First-principles data

At the a collision-limit estimate on PBE0-D3(BJ) level, the gas-phase reaction TiCl3(Me-amd) → TiCl2(Me-amd) + Cl (Me-amd: N,N'-dimethylacetamidinato) (remark: not checked against measurements) shows a log10 of an upper bound on the high-pressure rate constant in s⁻¹ (200 °C) of -18.9, a log10 of an upper bound on the high-pressure rate constant in s⁻¹ (300 °C) of -12.7 and a log10 of an upper bound on the high-pressure rate constant in s⁻¹ (400 °C) of -8.3.

At the a collision-limit estimate on ωB97M-V//PBE0-D3(BJ) level, the gas-phase reaction W(C2Me2)(CO)5 → W(CO)5 + butyne (C2Me2: 2-butyne, butyne: 2-butyne) (remark: not checked against measurements) shows a log10 of an upper bound on the high-pressure rate constant in s⁻¹ (200 °C) of 3.6, a log10 of an upper bound on the high-pressure rate constant in s⁻¹ (300 °C) of 6.1 and a log10 of an upper bound on the high-pressure rate constant in s⁻¹ (400 °C) of 7.9.

According to a collision-limit estimate on ωB97M(2)//PBE0-D3(BJ), the gas-phase reaction Ti(NMe2)3(OMe) → Ti(NMe2)2(OMe) + NMe2 (remark: not checked against measurements) has a log10 of an upper bound on the high-pressure rate constant in s⁻¹ (200 °C) of -16.5, a log10 of an upper bound on the high-pressure rate constant in s⁻¹ (300 °C) of -10.2 and a log10 of an upper bound on the high-pressure rate constant in s⁻¹ (400 °C) of -5.7.

According to a collision-limit estimate on r2SCAN-D4//PBE0-D3(BJ), the gas-phase reaction ZrCp2(NEt2)2 → ZrCp2(NEt2) + NEt2 (remark: not checked against measurements) has a log10 of an upper bound on the high-pressure rate constant in s⁻¹ (200 °C) of -7.2, a log10 of an upper bound on the high-pressure rate constant in s⁻¹ (300 °C) of -2.3 and a log10 of an upper bound on the high-pressure rate constant in s⁻¹ (400 °C) of 1.1.

According to a collision-limit estimate on CCSD(T)//PBE0-D3(BJ), the gas-phase reaction Hf(NCO)4 → Hf(NCO)3 + NCO (remark: not checked against measurements) has a log10 of an upper bound on the high-pressure rate constant in s⁻¹ (200 °C) of -39.1, a log10 of an upper bound on the high-pressure rate constant in s⁻¹ (300 °C) of -28.9 and a log10 of an upper bound on the high-pressure rate constant in s⁻¹ (400 °C) of -21.7.

At the a collision-limit estimate on PBE0-D3(BJ) level, the gas-phase reaction VF → V + F (remark: not checked against measurements; a ground state's spin is unsure) shows a log10 of an upper bound on the high-pressure rate constant in s⁻¹ (200 °C) of -48.4, a log10 of an upper bound on the high-pressure rate constant in s⁻¹ (300 °C) of -37.3 and a log10 of an upper bound on the high-pressure rate constant in s⁻¹ (400 °C) of -29.5.

At the a collision-limit estimate on r2SCAN-D4//PBE0-D3(BJ) level, the gas-phase reaction TiCp(OH)3 → TiCp(OH)2 + OH (remark: not checked against measurements) shows a log10 of an upper bound on the high-pressure rate constant in s⁻¹ (200 °C) of -26.7, a log10 of an upper bound on the high-pressure rate constant in s⁻¹ (300 °C) of -18.9 and a log10 of an upper bound on the high-pressure rate constant in s⁻¹ (400 °C) of -13.5.

At the a collision-limit estimate on ωB97M(2)//PBE0-D3(BJ) level, the gas-phase reaction TaCl3(OH)2 → TaCl2(OH)2 + Cl (remark: not checked against measurements) shows a log10 of an upper bound on the high-pressure rate constant in s⁻¹ (200 °C) of -26.1, a log10 of an upper bound on the high-pressure rate constant in s⁻¹ (300 °C) of -18.5 and a log10 of an upper bound on the high-pressure rate constant in s⁻¹ (400 °C) of -13.2.